Computed values

optB88-vdW//rev-vdW-DF2 gives the reaction Ru(CH3)Cp(CO)* → Ru(CH3)(CO)* + (Cp)* on Ru(0001) (remark: the same calculation in rev-vdW-DF2 missed its lab check; DFT didn't follow the whole path) an activation barrier from the adsorbed reactant of 0.57 eV.
r2SCAN-D4//ωB97X-D3(BJ) predicts that the gas-phase dissociative electron attachment e⁻ + Rh(MeCp)(CO) → Rh(MeCp)⁻ + CO (remark: not checked against measurements; a ground state's spin is unsure) has a thermochemical threshold energy at 0 K of 1.66 eV.
CCSD(T)//PBE0-D3(BJ) predicts that the gas-phase reaction Ru(chd)(CO)3 → Ru(chd)(CO)2 + CO (chd: 1,3-cyclohexadiene) (remark: the same calculation in ωB97M-V missed its lab check) has a reaction enthalpy at 298 K of 161.9 kJ/mol.
HSE06 on r2SCAN geometries gives a Ga atom (neighbours O at 1.82, 1.83 and 1.90 Å; H at 1.63 Å; nearest metal In at 3.04 Å; 1.63 Å from the defect) at an O vacancy holding one H (charge 0; as H on metal; the missing O was bonded to 2 In and 1 Ga; nearest metals In at 1.7 Å, In at 2.0 Å, Ga at 2.2 Å, Zn at 3.4 Å and Zn at 3.5 Å) in amorphous InGaZnO_x (In/Ga/Zn molar ratio 1/3/2) (remark: not checked against measurements; a learned potential made the glass; this method's Ga and In couplings were 30 to 70% too small in two measured radicals; the isotropic part lacks core polarization; this form is never the stable one in HSE06) an isotropic ⁶⁹Ga hyperfine coupling of 163 MHz, a principal ⁶⁹Ga hyperfine value (smallest in size) of 148 MHz, a principal ⁶⁹Ga hyperfine value (middle in size) of 150 MHz and a principal ⁶⁹Ga hyperfine value (largest in size) of 192 MHz.